At the PBEsol level, the (0 0 1) surface plane of BaAgSn [P2₁3] (film thickness 7.3 Å) shows an electron affinity of 2.44 eV.
At the WC level, CaSc₂Pd₂ [P4/mbm] shows a density of states within about 0.4 eV of the Fermi level of 0.853 states/eV per atom.
According to PBEsol, the (1 0 0) surface plane of MgCd₂Hg₂S₅ [I4̄m2] (film thickness 6.2 Å) has an electron affinity of 4.38 eV.
At the DD-r²SCANH level, a neutral native N interstitial (Nᵢ) in Sc₃In₂Al₃N₈ [P2/m] (32 atoms/cell) (remark: doubtful) shows a computed widest gap near the Fermi level of 1.236 eV.
At the LDA level, a neutral vacancy on the Sn sublattice (VSn) in a sheet of ZrTiSnS₆ (36 atoms/cell) shows an electron affinity of 5.99 eV.
At the PBEsol level, substitutional Zr on the Hf site (ZrHf) in Hf₃Si [Pm3̄n] (1 out of 24) shows a density of states within about 0.4 eV of the Fermi level of 1.075 states/eV per atom.
According to r²SCAN+SOC, LaRh₄Ge₂ [P4₂/mnm] has a density of states within about 0.4 eV of the Fermi level of 0.648 states/eV per atom.
According to r2SCAN, a neutral Ni-on-Pt antisite defect (NiPt) (next to 12 Ni) in MnPt₃Ni₈ [P2/m] (24 atoms/cell) has a mean outward shift of the defect site's first shell of neighbours of -0.046 Å and a largest shift of a host atom of 0.052 Å.
At the HSE12s+SOC level, La₂Al₄SnSi₃ [Amm2] shows a computed band gap of 0.00 eV.
According to r²SCAN+rVV10, a neutral vacancy on the H sublattice (VH) in antiperovskite Na₃TeH (40-atom supercell, elemental reference states) has a defect formation energy of 1.30 eV.
According to r2SCAN, Sr₂Au₄InSi₃ [P4̄m2] has an energy of formation of -0.53 eV/atom.
At the PBEsol level, a neutral vacancy on the Fe sublattice (VFe) in filled skutterudite ThFe₄P₁₂ (34-atom supercell, elemental reference states) shows a defect formation energy of 5.25 eV.